DFT results

breaking of the Si-N bond in a cluster model of SiCN, Si(OH)3-NHSi(CH3)3, on reaction with OH⁻ in the aqueous phase, 3 additional explicit water molecules, 1 M etchant, associative mechanism
functional: LC-ωPBE-D3(BJ)/SMD//B3LYP-D4
remark: this method missed its lab check
ΔG(separated reactants → product complex) at 25 °C: -33.8 kJ mol⁻¹

HF-mediated Ga–As bond scission in the GaAs model cluster Ga(OH)2(H2O)-AsH2 in water, pathway with the entering group first bound to the metal, at 1 M etchant with 3 more explicit waters
functional: DLPNO-CCSD(T)/CBS//B3LYP-D4 plus ωB97M-V/SMD solvation
remark: this method missed its lab check; includes the metal's uptake of water; the metal may hold too few waters
ΔG(separated reactants → product complex) at 25 °C: -5.3 kJ mol⁻¹

breaking of the Si-N bond by F⁻(aq) in silicon nitride modeled as the cluster Si(NH2)3-NH2, 3 additional explicit water molecules, 1 M etchant, associative mechanism
functional: PBE0-D3(BJ)/SMD//B3LYP-D4
remark: this method missed its lab check
ΔG(separated reactants → product complex) at 25 °C: 2.1 kJ mol⁻¹

H3PO4-mediated Si–O bond scission in the SiO2 model cluster SiF3-OSiH3 in water, 3 additional explicit water molecules, 1 M etchant, associative mechanism
functional: ωB97M-V/C-PCM//B3LYP-D4
remark: this method missed its lab check
ΔG(separated reactants → product complex) at 25 °C: 38.4 kJ mol⁻¹

neutral aqueous hydrolysis of SiCl3-Cl at the Si–Cl bond, associative mechanism, in pure water, 3 extra water molecules treated explicitly
functional: r2SCAN-D4/SMD//B3LYP-D4
remark: this method missed its lab check
ΔG(separated reactants → product complex) at 25 °C: -43.7 kJ mol⁻¹

aqueous-phase Si-O bond-breaking reaction between the HF2⁻ anion and Si(OH)3-OH, 3 additional explicit water molecules, 1 M etchant, associative mechanism
functional: DLPNO-CCSD(T)/CBS//B3LYP-D4 plus ωB97M-V/SMD solvation
remark: this method missed its lab check
ΔG(separated reactants → product complex) at 25 °C: -2.3 kJ mol⁻¹

aqueous cleavage of the Si-Si bond of SiH-Si at a corner of a ten-atom cage cut from silicon and capped with H, as on a (111) face (a cluster model of silicon) by F⁻, 3 additional explicit water molecules, 1 M etchant, associative mechanism
functional: r2SCAN-D4/SMD//B3LYP-D4
remark: this method missed its lab check
ΔG(separated reactants → product complex) at 25 °C: 8.4 kJ mol⁻¹

breaking of the Ge-Si bond in a cluster model of SiGe, Ge(OH)3-SiH3, on reaction with OH⁻ in the aqueous phase, 3 additional explicit water molecules, 1 M etchant, associative mechanism
functional: ωB97M-V/C-PCM//B3LYP-D4
remark: this method missed its lab check
ΔG(separated reactants → product complex) at 25 °C: -29.9 kJ mol⁻¹

aqueous reaction of OH⁻ and N(CH3)4⁺ with Si(OH)3-NH2 (a model cluster for Si3N4) that breaks the Si–N bond, extra explicit H2O: 3, etchant: 1 mol/L, preassociated, mechanism: associative
functional: LC-ωPBE-D3(BJ)/SMD//B3LYP-D4
remark: this method missed its lab check
ΔG(separated reactants → product complex) at 25 °C: -55.6 kJ mol⁻¹

the aqueous oxidation of the Si-Si bond of Si(OH)3-SiH3 (a cluster model of silicon) by H2O2 with HCl, 3 further explicit waters, etchant at 1 mol/L, its parts already together, multistep oxidation
functional: ωB97M-V/SMD//B3LYP-D4
remark: this method missed its lab check
ΔG(separated reactants → product complex) at 25 °C: -542.1 kJ mol⁻¹

aqueous Ti(OH)2F-OTi(OH)3 + F⁻ reaction (Ti–O cleavage, TiO2 cluster model), pathway with the entering group first bound to the metal, at 1 M etchant with 3 more explicit waters
functional: r2SCAN-D4/SMD//B3LYP-D4
remark: this method missed its lab check; includes the metal's uptake of water; the metal may hold too few waters; forms with a further bridge, which can be much lower, were left out
ΔG(separated reactants → product complex) at 25 °C: -8.3 kJ mol⁻¹

Ti–N bond cleavage in Ti(OH)3-NHTi(OH)3 (a cluster model of an oxidized titanium nitride surface) by HF2⁻ in aqueous solution, pathway with the entering group first bound to the metal, at 1 M etchant with 3 more explicit waters
functional: LC-ωPBE-D3(BJ)/SMD//B3LYP-D4
remark: this method missed its lab check; includes the metal's uptake of water; the metal may hold too few waters; forms with a further bridge, which can be much lower, were left out
ΔG(separated reactants → product complex) at 25 °C: -106.6 kJ mol⁻¹